Simulation summary

NaLiZnO2 (space group C2/m, no. 12), (100) facet, film thickness 5.3 Å by r2SCAN meta-GGA → electron affinity (EA) 1.60 eV
Ba2ZnBi2 (space group Cmc21, no. 36), (100) facet, film thickness 9.7 Å by DFT (PBEsol) → electron affinity (EA) 3.12 eV